Simulation summary

- Ru$_3$AgCu$_4$ (Cm), on the lattice of Co3AgCu4: HSE06 computed energy gap 0.0 eV